Calculated properties

Q: What does optB88-vdW//rev-vdW-DF2 give for the reaction Al(hfac)(CH3)2* → Al(CH3)2* + hfac* on Ru(0001) (hfac: hexafluoroacetylacetonate) (remark: this method puts whole depositions too far uphill)?
A: The reaction energy (each species adsorbed separately) is 0.90 eV.

Task: estimate the r2SCAN+rVV10 result for HfO2 in the polar orthorhombic Pca2_1 phase ((101) film at 0% biaxial strain, uniform polarization reversal through the tetragonal structure).
Answer: mean travel of the anions relative to the cations 0.572 Å and effective charge of an anion over its travel -1.95 e

Q: What does ωB97X-D3(BJ) give for gaseous SiH2(SiMe3)⁺ (singlet, cation of: dihydrido(trimethylsilyl)silicon)?
A: The zero-point energy is 3.469 eV.

Q: What does r2SCAN + transition-state theory give for interstitial H in amorphous In-Ga-Zn oxide (In:Ga:Zn = 2:1:2) (161-atom sample no. 3) (remark: a learned potential made the glass; the activation energy is too high, to judge by measurements)?
A: The activation energy of the defect's diffusivity (charge +1, 100 to 400 °C) is 0.94 eV and the log10 of the diffusivity's Arrhenius prefactor in cm²/s (charge +1, 100 to 400 °C) is -2.6.

Q: What does r2SCAN meta-GGA give for Ni in place of an interfacial Al atom in the NiAl(110)/Ru(0001) coincidence cell (one antisite atom per 0.93 nm², matched at 8:15 surface cells, rotated by 30°, Ru strained by -0.2% and -2.2%) (remark: this method missed its lab check; an idealized interface, with no sites tried inside the Ru; the conductor would break within itself first)?
A: The Rice-Wang change in the work of separation per antisite atom (negative if embrittling) (antisite atom on the NiAl fracture surface) is 0.20 eV and the change in the work of separation per area (antisite atom on the NiAl fracture surface) is 0.03 J/m².

Task: estimate the rev-vdW-DF2 result for the dissociation of adsorbed H2 into 2 H adatoms on Rh(111) at a Cp coverage of 1.3 nm⁻² (1.57 nm² cell).
Answer: H-H distance in the transition state (breaking bond) 1.10 Å, magnitude of the transition state's imaginary frequency (rigid slab) 549 cm-1 and net Bader charge on the adsorbate in the transition state -0.02 e

Q: What does ωB97X-D3(BJ) give for gaseous FeCpH⁺ (quartet, rearranged, cation of: (cyclopentadienyl)hydridoiron)?
A: The zero-point energy is 2.570 eV.

Task: estimate the GGA-PBEsol result for NiSc (space group Pm-3m, cubic) (r2SCAN structure).
Answer: product ρλ of resistivity and mean free path (constant mean free path) 7.22 ×10⁻¹⁶ Ω m²

Q: What does DLPNO-CCSD(T)/CBS//B3LYP-D4 plus ωB97M-V/SMD solvation give for the process Si(OH)3(OCH3) + HF → CH3OH + SiF(OH)3 in the aqueous phase (undissociated molecules at 1 mol/L in pure water, no explicit solvent) (remark: checked against only a few measurements; the continuum hydrates HF too weakly)?
A: The Gibbs energy of reaction at 25 °C is -43.6 kJ/mol.

Task: estimate the GGA-PBEsol result for wurtzite-structure AlN containing 8.33 at.% magnesium and 8.33 at.% hafnium relative to total cations ((0001) film at +1% biaxial strain, one quasi-random Al40Mg4Hf4N48 cell, single domain) (remark: the same calculation in r2SCAN+rVV10 missed its lab check).
Answer: piezoelectric constant d33,f of a clamped film (along its normal) 9.06 pm/V

Q: What does HSE06//r2SCAN+rVV10 give for initially bare α-Al2O3(0001), after replacing 7.3 O per nm² by 2 F each (1.37 nm² cell) (remark: a rebuilt layer, which a real surface needn't reach)?
A: The highest occupied level of the slab's upper half (relative to vacuum) is -10.00 eV and the lowest unoccupied level of the slab's upper half (relative to vacuum) is -2.36 eV.

Task: estimate the r2SCAN+rVV10 result for an unsupported (0001) nanosheet of 10 cation layers taken from the wurtzite polymorph of AlN (P6_3mc) (2×2 cell, with 3 × (F⁻ added on the positive face and H⁺ added on the negative face) per 33 Å² cell) (remark: not checked against measurements).
Answer: change from the bulk in the spacing between cation layers 7 and 8 (counted from the polarization's positive face) 0.4 %, change from the bulk in the spacing between cation layers 8 and 9 (counted from the polarization's positive face) 0.4 % and change from the bulk in the spacing between cation layers 9 and 10 (counted from the polarization's positive face) 0.5 %

Q: What does transition-state theory on ωB97M-V//PBE0-D3(BJ) give for the gas-phase reaction Rh(EtCp)(chd) + NH3 → Rh(NH2)(chd) + EtCpH (chd: 1,3-cyclohexadiene) (remark: not checked against measurements; the saddle lies below the separated products; the barrier from the reactants' complex may be much higher)?
A: The log10 of the rate per molecule in s⁻¹ under 100 Pa of the co-reactant (200 °C) is -16.9, the log10 of the rate per molecule in s⁻¹ under 100 Pa of the co-reactant (300 °C) is -13.5 and the log10 of the rate per molecule in s⁻¹ under 100 Pa of the co-reactant (400 °C) is -11.2.

Task: estimate the r2SCAN meta-GGA result for an O atom (bonded to 2 Ga and 1 Zn; 2.46 Å from the defect) at interstitial H (charge -1; as H on metal; nearest metals Ga at 1.7 Å, Ga at 2.0 Å, Ga at 2.5 Å, Zn at 2.9 Å and Ga at 3.1 Å) in Ga-Zn-O in the amorphous phase (Ga:Zn at. ratio 5:1) (remark: not checked against measurements; a learned potential made the glass; usually not the lowest form at this charge; without the cell's charged background, about 0.2 eV higher per unit of positive charge; with the core hole its sign may differ).
Answer: initial-state O 1s binding-energy shift (relative to its element's mean in the defect-free film) 0.04 eV and initial-state O 1s binding-energy shift (relative to the same atom without the defect) -0.31 eV

Task: estimate the r2SCAN+rVV10 with HSE06 band edges result for a Ga substitutional on Mo (Ga_{Mo}) in 3R-MoS2 (remark: such peaks were too low in GaN; this method missed its lab check on levels).
Answer: emission peak if radiative (electron capture at charge 0) 0.95 eV

Q: What does PBEsol on rescaled r2SCAN geometries give for the W_Al-O_i pair in Al (space group Fm-3m, cubic) (108-site supercell, 2.18 Å apart, sharing no host neighbours, O beside 3 Al) (remark: not checked against measurements; takes r2SCAN's k-mesh correction, which is too large for this functional)?
A: The binding energy (positive if they attract) is -0.706 eV.

Q: What does r2SCAN meta-GGA give for the IDB* inversion domain boundary on (11-20) in GaN (space group P6_3mc, hexagonal) (remark: not checked against measurements)?
A: The fault energy is 375 mJ/m².

Task: estimate the ωB97M-V//ωB97X-D3(BJ) result for gaseous InEt (name: ethylindium).
Answer: C 2p share of the orbital emptied by vertical ionization 40 %, In 5p share of the orbital emptied by vertical ionization 25 %, In 5s share of the orbital emptied by vertical ionization 21 %, H 1s share of the orbital emptied by vertical ionization 6 %, share of the orbital emptied by vertical ionization that lies outside the free atoms' occupied shells 5 % and root-mean-square radius of the orbital emptied by vertical ionization 2.1 Å

Task: estimate the transition-state theory on ωB97M-V//r2SCAN+rVV10 result for the reaction O-[C4H12NSi]* + Hf(OtBu)4 → O-Hf(OtBu)3* + [C4H12NSi]OtBu (Hf(OtBu)4 = tetrakis(tert-butoxo)hafnium) at a full inhibitor layer of bis(dimethylamino)dimethylsilane (bound by SiMe2(NMe2)2 + H* → SiC4H12N* + C2H7N; 2.1 per nm²) on amorphous SiO2 with 4.1 OH per 100 Å² of surface (1.45 nm² cell, gas at 10 Pa) (remark: not checked against measurements; crowded by its periodic images; one patch of a glass that a learned potential made; the slab has a lower form; with estimated vibrations).
Answer: log10 of the net rate per site in s⁻¹, ignoring competing reactions (150 °C) -26.1, log10 of the net rate per site in s⁻¹, ignoring competing reactions (250 °C) -22.3 and log10 of the net rate per site in s⁻¹, ignoring competing reactions (350 °C) -19.7

Q: What does harmonic transition-state theory on rev-vdW-DF2 give for CH3C(CH2)N* decomposition to CH3CCH2* + N* on the N termination of ε-TaN(10-11) (remark: this method missed its lab check on barriers)?
A: The log10 of the forward rate constant in s⁻¹ (200 °C) is -3.2, the log10 of the forward rate constant in s⁻¹ (300 °C) is -0.3, the log10 of the forward rate constant in s⁻¹ (400 °C) is 1.8 and the log10 of the backward rate constant in s⁻¹ (300 °C, per site at unit coverages) is -2.3.

Task: estimate the scalar-relativistic r2SCAN result for a pair of neutral Ru and Re atoms in vacuum (lowest electronic state found, spin-unrestricted).
Answer: net number of unpaired spins (1.6 Å apart) 3, net number of unpaired spins (1.8 Å apart) 3 and net number of unpaired spins (2 Å apart) 3

Q: What does transition-state theory on rev-vdW-DF2//r2SCAN+rVV10 give for the reaction O-H* + Ru(EtCp)(NC4H4) → O-Ru(EtCp)* + pyrrole (Ru(EtCp)(NC4H4) = (ethylcyclopentadienyl)(pyrrolyl)ruthenium) on amorphous TiO2 with 4.1 OH per 100 Å² of surface (1.46 nm² cell, gas at 10 Pa) (remark: this method missed its lab check on sticking probabilities; one patch of a glass that a learned potential made; with estimated vibrations)?
A: The Arrhenius activation energy of the reaction from the adsorbed state (250 °C) is 0.94 eV, the log10 of the rate constant of the reaction from the adsorbed state in s⁻¹ (250 °C) is 4.2, the log10 of the reverse rate constant in s⁻¹ (250 °C) is 7.3 and the log10 of the reaction probability per collision (250 °C) is -1.2.

Q: What does HSE06 ΔSCF on r2SCAN+rVV10 geometries give for a C atom (in C2H6N; bonded to 3 H and N; one of 2 alike) of reacted SiMe2(NMe2)2 (split into C4H12NSi (on Ge and Si) and C2H6N (on Si)) on clean p(2×2)-reconstructed Si0.5Ge0.5(100) surface with asymmetric dimers (coverage 0.82 per nm²) (remark: its lab check passed, but had no case like this; one random arrangement of the alloy; other products may be lower)?
A: The core-level C 1s binding energy (from the vacuum level of the adsorbate-free surface, calibrated to one measured line) is 290.33 eV.

Task: estimate the GGA-PBEsol result for polar orthorhombic (Pca21) Hf0.5Zr0.5O2 with Lu on 12.5% of the cation sites and Nb on 12.5% of the cation sites (stress-free, one quasi-random Hf12Zr12Lu4Nb4O64 cell, uniform polarization reversal with the polar and spacer layers swapping roles) (remark: the same calculation in r2SCAN+rVV10 missed its lab check; another path to the same state is lower; real films switch at far lower fields).
Answer: intrinsic coercive field from the path's steepest slope (forward) 12.7 MV/cm and intrinsic coercive field from the path's steepest slope (backward) 13.5 MV/cm